Simulation summary

According to r²SCAN+rVV10, the reaction O-AlMe(OiPr)* + H2O → O-Al(OH)(OiPr)* + CH4 (co-reactant's ligand exchange; following O-H* + AlMe2(OiPr) → O-AlMe(OiPr)* + CH4; the grafted Al is bonded to two O of the surface) on hydroxylated monoclinic ZrO2(-111), with 4.5 bridging OH per nm² (1.33 nm² cell) has a vacuum-aligned highest occupied eigenvalue of the slab in the final state without any gas-phase product of -6.17 eV, a lowest unoccupied energy level of the product slab with respect to vacuum, without any gaseous by-product of -1.74 eV and a Δμ⊥ per cell after the step vs. the surface before it (positive outward, any gas product removed) of 0.23 e Å.
According to r2SCAN, CrSi2 (space group P6222) (C40 type) has a cell length a of 4.366 Å and a lattice constant c of 6.313 Å. When it is measured, a = 4.42 Å (γ hP9).
According to rev-vdW-DF2, the dissociation of adsorbed Si2H6 into 2 adsorbed SiH3 on Ir(211) at an acac precoverage of 1.6 nm⁻² (1.82 nm² cell, acac: acetylacetonate) (remark: not checked against measurements; it may split as it lands; a bond is so stretched that an adsorbate may be little more than its pieces; the layer rearranges into a higher form than its reference, and a lower one may exist; an adsorbed state may be short-lived; the layer has a lower arrangement that the search missed) has a reaction energy relative to isolated adsorbed species, without coadsorbate interactions of -3.84 eV.
According to RPBE//rev-vdW-DF2, the step Ru(acac)2(CO)2* → Ru(acac)2(CO)* + CO* on the (0001) face of ruthenium precovered by 15.7 Zn atoms per nm² (1.59 nm² cell, acac: acetylacetonate) (remark: the reactant is unbound in this method, so this means little) has an energy barrier for the surface reaction from the adsorbed initial state of 3.30 eV.
At the PBEsol on HSE06 geometries level, F on O's site next to N on O's site in hexagonal La2O3 (space group P-3m1) (charge -1, spin 1/2, on the O site with 6 La at a mean 2.73 Å and the O site with 4 La at a mean 2.39 Å, about Cs symmetry, nucleus: La with 7 O at 2.31 to 2.77 Å, 3.96 Å from the atom with the most spin) (remark: this charge is never the stable one; the defect's images may have set the spin's place) shows an atomic spin population (Voronoi partitioning) of 0.009 electrons.
According to rev-vdW-DF2, the splitting of surface-bound SiCl4 into surface-bound SiCl3 and Cl on the Co/Si-terminated (100) face of CoSi already carrying 3.4 CH2CHCH2 adsorbates per square nanometer (A = 1.17 nm²) (remark: this method missed its lab check on clean surfaces' barriers; the layer rearranges into a higher form than its reference, and a lower one may exist; it binds differently on the clean surface) has a transition-state energy relative to that on the clean surface, both referenced to the gas phase of 0.68 eV.
At the r²SCAN with half a core hole level, an O atom (of a hydroxyl; neighbours Zn at 1.98 Å (which has 4 O), In at 2.15 Å (5 O), Zn at 2.20 Å (4 O); H at 1.004 Å; 1.0 Å from the defect) at interstitial H (charge +1; as a hydroxyl; nearest metals Zn at 2.5 Å, Zn at 2.5 Å, In at 2.6 Å, Zn at 2.9 Å and Zn at 2.9 Å) in amorphous indium-zinc oxide (1:1 In:Zn) (spectrum broadened by 1 eV, photon energies calibrated using the experimental ZnO peak) (remark: such values missed their lab check; a learned potential made the glass) shows an O K-edge absorption onset at a cross section of 0.25 Mb of 532.96 eV, an intensity-weighted mean energy of the O K-edge absorption (528–548 eV) of 540.02 eV, a position of the 1st of 2 absorption peaks at the O K edge of 535.3 eV and an energy of the 2nd of 2 maxima in the oxygen K-edge X-ray absorption spectrum of 540.3 eV.
At the ωB97X-D3(BJ) level, the transition state of the gas-phase ligand exchange WH2Cp2 + BCl3 → WHCp2Cl + BHCl2 (singlet path) shows a breaking W–H bond length of 2.30 Å, an order of the breaking tungsten-hydrogen bond from Mayer analysis of 0.19, a breaking B–Cl bond length of 1.90 Å, an order of the breaking boron-chlorine bond from Mayer analysis of 0.93, a distance between the W and Cl atoms of the bond being made of 3.04 Å and a forming-bond W-Cl Mayer BO of 0.31.
At the optB86b-vdW on r²SCAN geometries level, dissolved Ta in NbC (space group Fm-3m) (rich limits set by the pure elements or spontaneous vacancies, ignoring other compounds) (remark: not checked against measurements; this route is in doubt) shows an activation energy for interstitial diffusion at equilibrium under Nb-rich conditions, referenced to the most stable site of 12.00 eV and an activation energy for interstitial diffusion at equilibrium under C-rich conditions, referenced to the most stable site of 12.12 eV.
According to HSE06, Ti on B's site in BN (space group F-43m) (in its lowest form at each charge) (remark: not checked against measurements) has a ΔV_rel (q = -1, EF = EV) of 13.3 Å3, a ΔV_rel (q = -1, EF = EC) of 12.7 Å3, a change in formation energy per unit tensile biaxial strain in the (001) plane for charge state -1 with the Fermi level at the valence band maximum of -521 meV/% and a rate of change of formation energy with axial tensile strain, stress applied along [110] only, charge -1, electron chemical potential at the valence band maximum of -263 meV/%.
At the RPBE//rev-vdW-DF2 level, the reaction SiH4* → SiH3* + H* on Si-terminated PtSi(011) (axes b < a < c) precovered with 3.8 CH2CHCH2 per nm² (A = 1.58 nm²) (remark: the barrier may be too low, as DFT didn't follow the whole path; the reactant is unbound in this method, so this means little) shows an energy barrier for the surface reaction from the adsorbed initial state of 1.07 eV.
According to PBEsol ΔSCF on r²SCAN geometries, the F_O-Al_Si associate in sinoite (Si2N2O) (charge 0, atom: Al with 3 N at 1.79 to 1.80 Å and 1 F at 1.83 Å, part of the defect) (remark: such values missed their lab check, which had only other elements) has an Al 2p core-level shift with respect to Al_Si in the -1 charge state of 1.55 eV.